Calculated properties

Mo<sub>3</sub>Ru<sub>2</sub>Cu in #123 by GGA-PBEsol -> in-plane ρλ product 4.303 10⁻¹⁶ Ω m², ρ<sub>0λ</sub> along c 13.24 10⁻¹⁶ Ω m², Poisson's ratio (Voigt–Reuss–Hill average) 0.312, isotropic aggregate V<sub>P</sub> 6.193 km/s, aggregate shear-wave velocity V<sub>S</sub> 3.235 km/s, θ<sub>D</sub> from the mean sound velocity 446.4 K
Zr<sub>2</sub>Ge in #140 by GGA-PBEsol -> in-plane ρλ product 24.54 10⁻¹⁶ Ω m², ρ<sub>0λ</sub> along c 12.01 10⁻¹⁶ Ω m², Poisson's ratio (Voigt–Reuss–Hill average) 0.218, isotropic aggregate V<sub>P</sub> 5.862 km/s, aggregate shear-wave velocity V<sub>S</sub> 3.520 km/s, θ<sub>D</sub> from the mean sound velocity 431.2 K
BaIrNiZn in #160 by r2SCAN meta-GGA -> in-plane ρλ product 13.91 10⁻¹⁶ Ω m², ρ<sub>0λ</sub> along c 54.06 10⁻¹⁶ Ω m²
InZrLu₂O in P4/mmm, tetragonal by GGA-PBEsol -> in-plane ρλ product 14.14 10⁻¹⁶ Ω m², ρ<sub>0λ</sub> along c 17.57 10⁻¹⁶ Ω m², Poisson's ratio (Voigt–Reuss–Hill average) 0.337, isotropic aggregate V<sub>P</sub> 4.024 km/s, aggregate shear-wave velocity V<sub>S</sub> 1.997 km/s, θ<sub>D</sub> from the mean sound velocity 250.9 K
Sc<sub>2</sub>InSe in #160 by r2SCAN meta-GGA -> in-plane ρλ product 18.00 10⁻¹⁶ Ω m², ρ<sub>0λ</sub> along c 30.22 10⁻¹⁶ Ω m²
TiLi<sub>2</sub> in #191 by r2SCAN meta-GGA -> in-plane ρλ product 17.65 10⁻¹⁶ Ω m², ρ<sub>0λ</sub> along c 6.080 10⁻¹⁶ Ω m²
AuCu in #141 by r2SCAN meta-GGA -> in-plane ρλ product 9.400 10⁻¹⁶ Ω m², ρ<sub>0λ</sub> along c 7.408 10⁻¹⁶ Ω m²
ordered LaIn<sub>0.5</sub>Ga<sub>0.5</sub> in #123 by r2SCAN meta-GGA -> in-plane ρλ product 26.18 10⁻¹⁶ Ω m², ρ<sub>0λ</sub> along c 25.04 10⁻¹⁶ Ω m²
SrAlLaIn in #99 by GGA-PBEsol -> in-plane ρλ product 23.07 10⁻¹⁶ Ω m², ρ<sub>0λ</sub> along c 14.45 10⁻¹⁶ Ω m², Poisson's ratio (Voigt–Reuss–Hill average) 0.269, isotropic aggregate V<sub>P</sub> 3.674 km/s, aggregate shear-wave velocity V<sub>S</sub> 2.066 km/s, θ<sub>D</sub> from the mean sound velocity 222.2 K
HfZrMoN<sub>2</sub> in #160 by GGA-PBEsol -> in-plane ρλ product 12.76 10⁻¹⁶ Ω m², ρ<sub>0λ</sub> along c 9.920 10⁻¹⁶ Ω m², Poisson's ratio (Voigt–Reuss–Hill average) 0.307, isotropic aggregate V<sub>P</sub> 6.236 km/s, aggregate shear-wave velocity V<sub>S</sub> 3.288 km/s, θ<sub>D</sub> from the mean sound velocity 468.0 K
AgO in P42/mmc by GGA-PBEsol -> in-plane ρλ product 20.93 10⁻¹⁶ Ω m², ρ<sub>0λ</sub> along c 12.28 10⁻¹⁶ Ω m²
LaSn<sub>2</sub> in #164 by SG4 -> in-plane ρλ product 12.09 10⁻¹⁶ Ω m², ρ<sub>0λ</sub> along c 17.93 10⁻¹⁶ Ω m²